Simulation summary

Fe2Sc2O7 (Fd-3m)
functional: r2SCAN
paramagnetic Curie–Weiss temperature: -183 K

Mn2CrO6 (P-31m)
functional: r2SCAN
paramagnetic Curie–Weiss temperature: -148 K

Nb2Co2Al (P4/mbm)
functional: r2SCAN
paramagnetic Curie–Weiss temperature: -236 K

Ti6NbMo2 (P-3m1)
functional: r2SCAN
paramagnetic Curie–Weiss temperature: 86 K

Gd2C2BrCl (Cm)
functional: r2SCAN
paramagnetic Curie–Weiss temperature: -22 K

Ta2Co2Zn (P4/mbm)
functional: r2SCAN
remark: The state that began with all its spins parallel has moments of quite other sizes, and lies 27 meV per spin above this order in r2SCAN, which is far less than in the model. So its spins don't follow the model, and none of these values can be relied on
paramagnetic Curie–Weiss temperature: -163 K
magnon energy bandwidth: 587 meV
speed of the fastest magnons: 190 km s⁻¹
lowest spin-wave speed c_min: 64 km s⁻¹

Eu2Cd2As3 (C2/m)
functional: r²SCAN+U
paramagnetic Curie–Weiss temperature: 8.6 K

Ag2Ru2O7 (Fd-3m)
functional: r2SCAN
paramagnetic Curie–Weiss temperature: -45 K